First-principles data

| compound | symmetry | case | theory | remark | result | lab value |
|---|---|---|---|---|---|---|
| Sr2C12HF | #187 | - | DFT-r2SCAN | - | r2SCAN square-wire resistivity ρ (w = 8 nm, T = 300 K, any SOC correction included) 12.8 μΩ-cm; r2SCAN Drude scattering time τ of electrons at 300 K, including any SOC correction 26.0 fs; phonon contribution to the resistivity at 77 K from Ziman's formula with the r2SCAN functional and any spin-orbit coupling (SOC) correction 1.09 μΩ-cm; ħω_p (r2SCAN, incl. any SOC correction) 4.71 eV; d ln ρe-ph/dT at T = 300 K (r2SCAN, SOC-corrected where applicable) 0.575 % per K; maximum-to-minimum directional resistivity ratio 53.77 | - |
| La4GeI5 | #12 | - | r²SCAN+rVV10, from the optical spectrum | - | free-carrier plasma frequency ωp 1.82 eV | - |
| rock-salt BaTe | - | - | DFT-r2SCAN | - | total magnetic moment per atom 0.0 μ_B/atom | - |
| InTaCl3 | R-3 | - | DFT-r2SCAN | - | mean atomic volume 27 A^3/atom | - |
| ZnGe2Cl6 | #162 | - | DFT-r2SCAN | - | shear modulus of elasticity 7 GPa; Young's modulus E 18 GPa | - |
| C10H17 | #2 | - | HSE06+D3 | - | mean atomic volume 8 A^3/atom | - |
| InBi2 | #164 | - | r²SCAN+rVV10 | - | mean atomic volume 31 A^3/atom | - |
| Li5Sc4TiIr4InSn5 | #82 | - | DFT-r2SCAN | - | incompressibility 111 GPa | - |
| DyHS | P63/mmc | - | r²SCAN+rVV10 | - | density 7.29 g/cm3; E_hull (compound itself excluded from the hull) 6 meV per atom | - |
| TaW5O18(NO2) | #35 | - | r²SCAN+U | - | mean atomic volume 14 A^3/atom | - |
| TiVTc2 | #123 | - | DFT-r2SCAN | - | incompressibility 242 GPa | - |
| Ni(ClO3)2 | #4 | temperature: 300 | Boltzmann equation in the hybrid HSE06 | - | phonon ⟨Γ/ω⟩ at 300 K (HSE06, BTE) 7.90 %; off-diagonal share of the lattice thermal conductivity at 300 K in an HSE06 BTE calculation 47.00 % | - |
| Tl2ZrTa2WO11 | P-1 | - | Meep, on r²SCAN with the gap of HSE06 | - | flat-lens zone efficiency η under 532 nm illumination 69 % | - |
| V12Al3C8 | #193 | - | DFT-r2SCAN | - | total magnetic moment per atom 0.0 μ_B/atom | - |
| Hg2SiSe4 | #7 | - | r²SCAN+rVV10 | - | incompressibility 38 GPa | - |
| Zn5Be4Fe3Si6O24 | #1 | - | r²SCAN+U, at 300 K with vibrations | - | r2SCAN+U volume at 300 K including vibrational effects 10.29 A^3/atom | - |
| LiMoO2 | #2 | temperature: 900, bands: hse06, carriers: holes, doping: 19 | perturbation theory (r²SCAN) | - | high-frequency dielectric constant ε∞ used in the AMSET calculation 9.2 | - |
| PbSnPoTe | #160 | temperature: 300, bands: hse06 | Boltzmann transport at a constant relaxation time (r²SCAN's bands fitted to HSE06's, with spin-orbit coupling) | - | S (undoped, T = 300 K) -16 μV K⁻¹ | - |
| IrTaO4 | P-421m | temperature: 300 | DFT-r2SCAN | - | lattice thermal conductivity along the most conductive direction at 300 K (BTE, r2SCAN) 20.00 W m⁻¹ K⁻¹; mean κ_lat at 300 K with no phonon–isotope scattering (r2SCAN phonon BTE) 18.58 W m⁻¹ K⁻¹; 4-phonon to total scattering rate ratio for heat-carrying modes (phonon BTE, r2SCAN, 300 K) 3.9 %; phonon mean free path at 50% cumulative lattice thermal conductivity at 300 K (BTE, r2SCAN) 78.2 nm; BTE-calculated LTC along the a axis at 300 K using r2SCAN 20.00 W m⁻¹ K⁻¹; BTE-calculated b-direction phonon thermal conductivity κph at 300 K in r2SCAN 20.00 W m⁻¹ K⁻¹ | - |
| Y3N2F2 | #63 | - | r²SCAN+D4 | - | enthalpy of formation -2.6 eV per atom | - |
| Sr2Te5Cl2 | #63 | - | r²SCAN, from the optical spectrum | - | free-carrier plasma frequency ωp 6.46 eV | - |
| TiTe | #129 | - | r²SCAN+D4 | - | enthalpy of formation -0.8 eV per atom | - |
| C49 ZrSi2 | - | (021) facet | DFT-r2SCAN | - | electron work function 4.8 eV | ZrSi2 (Cmcm): work function = 3.9 eV |
| wolframite-type MnMoO4 | P2/c | - | r²SCAN+U | - | highest magnetic moment on any atom 4.11 μ_B; net magnetization 0.00 T; ferromagnetic stabilization energy relative to the lowest competing magnetic order -6 meV per magnetic atom | - |
| CaPtHf2O6 | #65 | - | DFT-r2SCAN | - | mean atomic volume 13 A^3/atom | - |
| MnNi2Ge3 | #62 | (010) facet | DFT-r2SCAN | - | specific surface energy 1.5 J m⁻² | - |
| OsPt7BeSi3 | R3m | - | DFT-r2SCAN | - | density 15.35 g/cm3; E_hull (compound itself excluded from the hull) 70 meV per atom; cohesion energy 6.11 eV per atom; N(EF) 0.37 per eV per atom | - |
| La7Mo7O30 | #148 | - | r²SCAN+U | - | theoretical energy gap 1.1 eV | - |
| Mg4HfN4 | #82 | - | DFT-r2SCAN | - | mean atomic volume 16 A^3/atom | - |
| BaWO4-II | - | - | r²SCAN+U | - | incompressibility 65 GPa | BaWO4 (I41/a): bulk modulus = 57 GPa |
| ZnMnS2 | #26 | - | DFT-HSE06 | without scattering by spins | a-axis lattice thermal conductivity at 300 K (BTE, HSE06) 22.47 W m⁻¹ K⁻¹; HSE06 phonon thermal conductivity in the b direction at 300 K from Boltzmann transport theory 19.23 W m⁻¹ K⁻¹; lattice part of the thermal conductivity parallel to c at 300 K (Boltzmann transport theory, HSE06 hybrid DFT) 20.49 W m⁻¹ K⁻¹; average isotopically pure lattice thermal conductivity at 300 K (BTE, HSE06) 21.39 W m⁻¹ K⁻¹; maximum directional lattice thermal conductivity κ_lat at T = 300 K (BTE with HSE06 force constants) 22.47 W m⁻¹ K⁻¹ | - |
| YSiS | #157 | - | r²SCAN, from the optical spectrum | - | free-carrier plasma frequency ωp 2.44 eV | - |